Calculated properties

[Stillinger-Weber (force field)] ordered CdS0.2Te0.8 in R3m, -1.6% [1-100] uniaxial strain: minimum optical phonon frequency ω_min at the Γ point (imaginary modes negative) = 31.65 cm-1
[PBEsol] CoPSe in P213: frequency of the highest optical mode at Γ in the computed cell = 391.9 cm-1
[PBEsol] intermetallic LaRhGa in Amm2: electron-phonon coupling constant λ = 0.940, electron mean free path λ (300 K) = 2.863 nm
[PBEsol] Al2Ir3Mn3Ta3Tl in Imm2, -1.5% (001) biaxial strain: strain energy per atom = 7.675 meV atom⁻¹, mean in-plane normal stress in the tension-positive convention = -5.623 GPa
[HSE06] AsB6P2Sb3 in P3m1: calculated lowest direct bandgap = 1.188 eV, hole effective mass (harmonic mean over directions) = 0.297 m_0
[MACE-MPA-0+D3(BJ) (machine-learned potential)] ordered Mg0.25Cd0.25Zn0.5S in I-42m: elastic stiffness coefficient c44 = 32.03 GPa, frequency of the highest optical mode at Γ in the computed cell = 363.2 cm-1, Poisson's ratio (Hill) = 0.354, aggregate compressional wave velocity VP = 5.089 km/s, polycrystalline transverse sound velocity = 2.416 km/s, elastic Debye temperature θD = 291.0 K
[PBEsol] intermetallic LaAuGa in Imm2: electronic density of states near the Fermi level (within about 0.4 eV) = 0.547 states/eV per atom, Voigt–Reuss–Hill shear modulus = 35.92 GPa, VRH Young's modulus = 94.19 GPa, frequency of the highest optical mode at Γ in the computed cell = 183.5 cm-1, directionally averaged bare plasma frequency = 3.107 eV, ρ0λ averaged over transport directions = 23.57 10⁻¹⁶ Ω m²
[PBEsol+DMFT] Heusler InMgNi2: maximum long-time d-shell magnetic moment in the paramagnetic phase = 0.081 μ_B, max. instantaneous d moment = 0.911 μ_B, quasiparticle mass enhancement factor m*/mb = 1.319
[HSE06] Cs2HfF6 (caesium hexafluorohafnate) in P-3m1: calculated lowest direct bandgap = 9.382 eV
[HSE06] Y4AsP2Se in P2/m, -0.75% biaxial strain in the (001) plane: calculated band gap Eg = 0.00 eV
[HISS] tetragonal rutile tin(IV) oxide, -0.8% [110] uniaxial strain (remark: without LO-TO splitting): highest Γ-point phonon frequency = 823 cm-1; vs expt.: unstrained SnO2 (rutile, P42/mnm): highest zone-centre phonon 777 cm⁻¹ (single crystal, B2g mode)
[PBEsol] ZrAuCu in I4mm: formation energy = -0.39 eV/atom
[HSE06] sodium lithium oxide (Na2LiO3) in Cm: calculated lowest direct bandgap = 3.610 eV
[r²SCAN] yttrium gallium germanide (YGa2Ge2) in P-3m1: density ρ = 5.892 g/cc, average nearest-neighbor distance ⟨dNN⟩ = 2.635 angstrom, length of lattice vector a = 4.338 angstrom, unit-cell parameter c = 6.459 angstrom, ⟨dNN⟩ (Ga site, 4-fold coordination) = 2.552 angstrom
[r²SCAN] intermetallic MoAg in Amm2: length of lattice vector a = 4.101 angstrom, lattice parameter b = 7.842 angstrom, unit-cell parameter c = 8.279 angstrom, density ρ = 10.17 g/cc, average nearest-neighbor distance ⟨dNN⟩ = 2.659 angstrom
[SOGGA] intermetallic SrIrPdGa2 in I-4m2: electronic density of states near the Fermi level (within about 0.2 eV) = 0.451 states/eV per atom